First-principles data

- CaMgAg₄Ga₂ (space group R3̄m, rhombohedral): r²SCAN product of resistivity and electron mean free path along the least favourable axis 17.0 ×10⁻¹⁶ Ω m²
- Ni₅Pt₇ (space group Pmmm, orthorhombic): r²SCAN product of resistivity and electron mean free path along the least favourable axis 12.2 ×10⁻¹⁶ Ω m², spin polarization P of the electric current 26 %
- Rh4IrZn5 (space group P4/mmm): r²SCAN product of resistivity and electron mean free path along the least favourable axis 10.1 ×10⁻¹⁶ Ω m²
- BaAg₆Bi₂ (space group P4/mmm, tetragonal): r²SCAN+rVV10 product of resistivity and electron mean free path along the least favourable axis 22.2 ×10⁻¹⁶ Ω m²
- Sn₃AsP₂ (space group I4/mmm, tetragonal): r²SCAN product of resistivity and electron mean free path along the least favourable axis 10.1 ×10⁻¹⁶ Ω m²
- CoRh2Ga3 (space group P4/mmm): r²SCAN product of resistivity and electron mean free path along the least favourable axis 19.7 ×10⁻¹⁶ Ω m²
- FeIr₃ (space group Cmmm, orthorhombic): r²SCAN product of resistivity and electron mean free path along the least favourable axis 10.4 ×10⁻¹⁶ Ω m²
- Ag3GaBr2F6 (space group C2/m): r²SCAN product of resistivity and electron mean free path along the least favourable axis 403 ×10⁻¹⁶ Ω m²
- Gd (space group R3̄m, rhombohedral): r²SCAN product of resistivity and electron mean free path along the least favourable axis 72.0 ×10⁻¹⁶ Ω m²
- BaSi₃ (space group P6₃/mmc, hexagonal): r²SCAN product of resistivity and electron mean free path along the least favourable axis 39.3 ×10⁻¹⁶ Ω m²
- Sc4IrZnGa2 (space group R-3m): r²SCAN product of resistivity and electron mean free path along the least favourable axis 22.1 ×10⁻¹⁶ Ω m²
- Sc₁₀Ge₃As₃ (space group P6̄2m, hexagonal): r²SCAN product of resistivity and electron mean free path along the least favourable axis 28.7 ×10⁻¹⁶ Ω m²
- Zr₂NiRh (space group P2₁/m, monoclinic): r²SCAN product of resistivity and electron mean free path along the least favourable axis 14.8 ×10⁻¹⁶ Ω m²
- LaCu₂Al (space group R3̄m, rhombohedral): r²SCAN product of resistivity and electron mean free path along the least favourable axis 17.1 ×10⁻¹⁶ Ω m²
- ζ-Cu₁₀Sb₃: r²SCAN product of resistivity and electron mean free path along the least favourable axis 33.3 ×10⁻¹⁶ Ω m²
- Rb₃CaAs₂O₆ (space group P3̄m1, trigonal): r²SCAN product of resistivity and electron mean free path along the least favourable axis 90.4 ×10⁻¹⁶ Ω m², spin polarization P of the electric current -100 %
- Ag3Mn2Cl8 (space group C2/m): r²SCAN+U+rVV10 product of resistivity and electron mean free path along the least favourable axis 785 ×10⁻¹⁶ Ω m², spin polarization P of the electric current 100 %
- Ti9Zn2Ga (space group P4/mmm): r²SCAN product of resistivity and electron mean free path along the least favourable axis 19.3 ×10⁻¹⁶ Ω m²
- NiRh₂Zn₈ (space group Immm, orthorhombic): r²SCAN product of resistivity and electron mean free path along the least favourable axis 24.0 ×10⁻¹⁶ Ω m²
- Mg₂ZrRh₃ (space group P4/mmm, tetragonal): r²SCAN product of resistivity and electron mean free path along the least favourable axis 18.7 ×10⁻¹⁶ Ω m²
- PtCuAu2 (space group R3m): r²SCAN product of resistivity and electron mean free path along the least favourable axis 12.8 ×10⁻¹⁶ Ω m²
- Mg₆InBi (space group P4/mmm, tetragonal): r²SCAN product of resistivity and electron mean free path along the least favourable axis 12.7 ×10⁻¹⁶ Ω m²
- Pd₂Au₅Zn₅ (space group C2/m, monoclinic): r²SCAN product of resistivity and electron mean free path along the least favourable axis 12.4 ×10⁻¹⁶ Ω m²
- Hf3TaC4 (space group R-3m): r²SCAN product of resistivity and electron mean free path along the least favourable axis 18.0 ×10⁻¹⁶ Ω m²
- Ca2Rh5AlB2 (space group P4/mbm): r²SCAN product of resistivity and electron mean free path along the least favourable axis 22.4 ×10⁻¹⁶ Ω m²
- Sc2HfTi3N6 (space group C2/m): r²SCAN product of resistivity and electron mean free path along the least favourable axis 10.9 ×10⁻¹⁶ Ω m²
- Pd₃Bi (space group I4/mmm, tetragonal): r²SCAN product of resistivity and electron mean free path along the least favourable axis 18.4 ×10⁻¹⁶ Ω m²
- FeNi3 (space group Pmmn): r²SCAN product of resistivity and electron mean free path along the least favourable axis 9.69 ×10⁻¹⁶ Ω m², spin polarization P of the electric current 79 %
- Hf₂TaCo₂ (space group Immm, orthorhombic): r²SCAN product of resistivity and electron mean free path along the least favourable axis 12.3 ×10⁻¹⁶ Ω m²
- Nb2GaC MAX phase (space group P63/mmc): r²SCAN product of resistivity and electron mean free path along the least favourable axis 26.5 ×10⁻¹⁶ Ω m²
- LuRe2 (space group P63/mmc): r²SCAN product of resistivity and electron mean free path along the least favourable axis 14.3 ×10⁻¹⁶ Ω m²
- HfTiSbAs (space group P6₃mc, hexagonal): r²SCAN product of resistivity and electron mean free path along the least favourable axis 47.7 ×10⁻¹⁶ Ω m²